Computed values

When Si substituting for Ge (4-fold site) in La2Zn4SnGe3 (C222) (1 in 9) is calculated with DFT-r2SCAN, the density of states within about 0.4 eV of the Fermi level is 0.366 states/eV per atom. When the (010) surface of CdZn3S2Se2 (Cm) (9.9 Å film) is calculated with SOGGA, the computed band gap is 1.8 eV. When a hexagonal Hf₆GaBi₂(10-10) slab (No. 189) (6.6 Å film) is calculated with TASK, the work function is 3.6 eV. When the (110) surface of CaNiIn4 (Cmcm) (8.5 Å film) is calculated with DFT-PBEsol, the surface energy is 1.0 J/m2.